DFT results

Q: What does r2SCAN meta-GGA give for an interstitial Mg atom in fluorinated silicate glass (SiOF) containing 7% F (Fermi energy at midgap) (remark: not checked against measurements; the glass is a bond-switching model)?
A: The most stable charge state is 2 e.

Q: What does scalar-relativistic r2SCAN give for an isolated pair of neutral Sc and Cs atoms (lowest electronic state found, the interaction energy over the bare nuclei's repulsion) (remark: not checked against measurements)?
A: The screening function (2 Å apart) is 0.000640, the screening function (2.2 Å apart) is 0.000322, the screening function (2.4 Å apart) is 0.000144, the screening function (2.6 Å apart) is 4.09e-05, the screening function (2.8 Å apart) is -2.52e-05 and the screening function (3 Å apart) is -6.97e-05.

Task: estimate the rev-vdW-DF2 result for the decomposition of surface-bound CH₃C(C)O to surface-bound CH₂C(C)O and hydrogen adatom on Mo(321) (remark: not checked against measurements).
Answer: reaction energy (each species adsorbed separately) -0.16 eV

Q: What does PBE0-D3(BJ)//ωB97X-D3(BJ) give for the entrance complex for the Rh(CO)₂ + HCl abstraction channel of the gas-phase H + RhCl(CO)₂ reaction (multiplicity = 2) (remark: not checked against measurements)?
A: The enthalpy at 298 K relative to the separated reactants is -158.1 kJ/mol.

Q: What does transition-state theory on r2SCAN+rVV10 give for the reaction O-H* + TaCl5 → O-TaCl4* + HCl at a full inhibitor layer of (dimethylamino)trimethylsilane (bound by SiMe3(NMe2) + H* → SiC3H9* + C2H7N; 2.8 per nm²) on amorphous SiO₂ surface with an OH density of 4.1 nm⁻² (1.45 nm² surface unit cell, gas-phase pressure of 10 Pa) (remark: not checked against measurements; one patch of a glass that a learned potential made; the slab has a lower form; with estimated vibrations)?
A: The log10 of the prefactor of the reaction from the adsorbed state in s⁻¹ (400 °C) is 14.4 and the log10 of the rate constant of the reaction from the adsorbed state in s⁻¹ (400 °C) is -0.9.

Task: estimate the ωB97M-V/SMD//B3LYP-D4 result for the aqueous cleavage of the Ta-O bond of TaO(OH)2-OTaO(OH)2 (a cluster model of Ta2O5) by HO2⁻ (keeping its O-O bond) (3 further explicit waters, etchant at 1 mol/L, a path on which the metal first binds the new group) (remark: this method missed its lab check; in ωB97M-V/SMD it lies below a neighboring minimum, so is no barrier from that side; includes the metal's uptake of water; the metal may hold too few waters; forms with a further bridge, which can be much lower, were left out).
Answer: Gibbs energy of the first transition state relative to the separated reactants (Ta-O forms, 25 °C) -92.3 kJ/mol and Gibbs energy of the second transition state relative to the separated reactants (H transfer, 25 °C) -114.7 kJ/mol

Q: What does LAK on r2SCAN geometries give for an In atom (bonded to 5 O and 1 H; to 6 O without the defect; 2.35 Å from the defect) at an O vacancy holding one H (charge -1; as H on metal; the missing O was bonded to 3 In and 1 Ga; nearest metals Ga at 1.5 Å, Zn at 1.9 Å, Ga at 2.2 Å, Zn at 3.2 Å and Ga at 3.3 Å) in amorphous-phase InGaZnO₄ (remark: such values missed their lab check, which had only other elements; a learned potential made the glass; metals trap two of the electrons, and in HSE06 such forms are almost never as stable as charge +1)?
A: The quadrupole coupling C_Q of ¹¹⁵In is -183 MHz.

Task: estimate the ωB97M-V//ωB97X-D3(BJ) result for MoCl₂Br₂⁺ → MoClBr₂⁺ + Cl (gas phase) (remark: not checked against measurements).
Answer: dissociation energy at 0 K 3.46 eV

Q: What does r2SCAN meta-GGA give for a nitrogen-on-oxygen substitution (NO) in B1 magnesia (charge state -1)?
A: The on-site force constant of N (in any direction) is 19.6 eV/Å².

Task: estimate the LAK on r2SCAN geometries result for an O atom (bonded to 1 In and 3 Ga; 3.86 Å from the defect) at interstitial H (charge -1; as H on metal; nearest metals Zn at 1.7 Å, Ga at 1.9 Å, Ga at 2.5 Å, Ga at 2.8 Å and Zn at 3.1 Å) in a-In–Ga–Zn–O with cation ratio In:Ga:Zn = 1:2:1 (remark: such values missed their lab check; a learned potential made the glass; usually not the lowest form at this charge; includes a lasting rearrangement of the glass).
Answer: quadrupole coupling C_Q of ¹⁷O 2.75 MHz

Q: What does B2GP-PLYP-D3(BJ)//ωB97X-D3(BJ) give for gaseous Ti(MeCp)I3 (name: triiodo(methylcyclopentadienyl)titanium) (remark: not checked against measurements)?
A: The vertical ionization energy is 8.31 eV, the adiabatic ionization energy (the cation is rearranged) is 8.27 eV and the adiabatic electron affinity is 2.06 eV.

Task: estimate the r2SCAN+rVV10 result for a slab model of the monoclinic ZrO₂ (110) surface (P21/c, free-standing, 8 cation layers) (+3% equibiaxial strain, adsorbate-free) (remark: not checked against measurements).
Answer: mean cation Bader charge in cation layer 1 (counted from the surface, mean of both faces) 2.60 e, mean cation Bader charge in cation layer 2 (counted from the surface, mean of both faces) 2.65 e, mean cation Bader charge in cation layer 3 (counted from the surface, mean of both faces) 2.67 e and mean cation Bader charge in cation layer 4 (counted from the surface, mean of both faces) 2.67 e